[r2SCAN+U+rVV10] triclinic RbCrCl3 (P-1, No. 2): net spin moment = 0.00 Bohr magnetons per atom
[r2SCAN meta-GGA] SrAg6O4 (Pnna): me*[010] = 0.80 m_e, electron effective mass along the a axis = 1.1 m_e, electron effective mass along the c axis = 1.9 m_e